r²SCAN+rVV10 predicts that a (001) slab of Ti$_8$In in I4/mmm (5.9 Å thick film) has a work function Φ of 3.89 eV.

PBEsol predicts that a (101) slab of CoAuSn$_4$ in P4/mmm (3.7 Å thick film) has a work function Φ of 4.29 eV.

HSE06 predicts that a (110) thin film of Zr$_5$In$_3$ (~8 Å thick ({101} of the parent tetragonal lattice)) has a work function Φ of 4.20 eV.

r2SCAN predicts that a (100) thin film of CaRuCuSi$_2$ (approximately 8 Å thick, with Mg on the outermost Ca sites) has a work function Φ of 4.52 eV.